Calculated properties

Formula  Space group  Method  Result
Ca7Bi3N2  I4/mmm  r2SCAN+rVV10  Bi 6s electron count per atom (filled states) 1.8; EF-referenced center of mass of the occupied Bi 6s partial DOS -9.79 eV; Bi 6p electron count per atom (filled states) 4.8; EF-referenced center of mass of the occupied Bi 6p partial DOS -1.18 eV; N 2p electron count per atom (filled states) 4.9; EF-referenced center of mass of the occupied N 2p partial DOS -1.26 eV
H3Mo2NaNi2O10  #12  r2SCAN+U  H 1s electron count per atom (filled states) 0.3; H 1s-band center vs. VBM (occupied states) -6.70 eV
GeInPt2Sr  #129  r2SCAN  Pt 5d electron count per atom (filled states) 9.1; EF-referenced center of mass of the occupied Pt 5d partial DOS -3.47 eV; In 5s electron count per atom (filled states) 1.2; EF-referenced center of mass of the occupied In 5s partial DOS -5.84 eV; In 5p electron count per atom (filled states) 2.2; EF-referenced center of mass of the occupied In 5p partial DOS -3.30 eV
InSn4V  #124  r2SCAN  V 3d electron count per atom (filled states) 4.0; EF-referenced center of mass of the occupied V 3d partial DOS -1.55 eV; In 5s electron count per atom (filled states) 1.3; EF-referenced center of mass of the occupied In 5s partial DOS -4.81 eV; In 5p electron count per atom (filled states) 1.8; EF-referenced center of mass of the occupied In 5p partial DOS -4.11 eV
Al4PtRhSc2  #38  r2SCAN  Al 3p electron count per atom (filled states) 2.3; EF-referenced center of mass of the occupied Al 3p partial DOS -3.16 eV
aluminum oxychloride (AlOCl)  #29  r2SCAN+rVV10  Al 3p electron count per atom (filled states) 0.7; Al 3p-band center vs. VBM (occupied states) -3.98 eV; O 2p electron count per atom (filled states) 5.2; O 2p-band center vs. VBM (occupied states) -4.45 eV; Cl 3p electron count per atom (filled states) 5.4; Cl 3p-band center vs. VBM (occupied states) -1.27 eV
metavariscite (AlPO4·2H2O)  -  r2SCAN  Al 3p electron count per atom (filled states) 0.7; Al 3p-band center vs. VBM (occupied states) -5.24 eV; H 1s electron count per atom (filled states) 0.4; H 1s-band center vs. VBM (occupied states) -6.98 eV; P 3p electron count per atom (filled states) 1.1; P 3p-band center vs. VBM (occupied states) -5.07 eV
CoPd2S4  #74  r2SCAN  Co 3d electron count per atom (filled states) 7.7; EF-referenced center of mass of the occupied Co 3d partial DOS -2.01 eV; Pd 4d electron count per atom (filled states) 8.8; EF-referenced center of mass of the occupied Pd 4d partial DOS -3.54 eV; S 3p electron count per atom (filled states) 4.4; EF-referenced center of mass of the occupied S 3p partial DOS -4.23 eV
K3Ca2NpO6  C2/m  r2SCAN+U  O 2p electron count per atom (filled states) 5.0; O 2p-band center vs. VBM (occupied states) -2.69 eV
C20H15NS  #4  r2SCAN+rVV10  C 2p electron count per atom (filled states) 2.8; C 2p-band center vs. VBM (occupied states) -5.29 eV; H 1s electron count per atom (filled states) 0.7; H 1s-band center vs. VBM (occupied states) -6.68 eV; N 2p electron count per atom (filled states) 3.5; N 2p-band center vs. VBM (occupied states) -6.67 eV
GdBiCuO4  I4mm  r2SCAN+U+rVV10  Gd 5d electron count per atom (filled states) 1.2; Gd 5d-band center vs. VBM (occupied states) -3.16 eV; Gd 4f electron count per atom (filled states) 7.1; Gd 4f-band center vs. VBM (occupied states) -2.53 eV; Bi 6s electron count per atom (filled states) 1.8; Bi 6s-band center vs. VBM (occupied states) -8.13 eV
Mn3PaO6  P1  r2SCAN+U  Mn 3d electron count per atom (filled states) 5.1; Mn 3d-band center vs. VBM (occupied states) -2.92 eV; Pa 6d electron count per atom (filled states) 1.6; Pa 6d-band center vs. VBM (occupied states) -4.62 eV; Pa 5f electron count per atom (filled states) 1.5; Pa 5f-band center vs. VBM (occupied states) -2.85 eV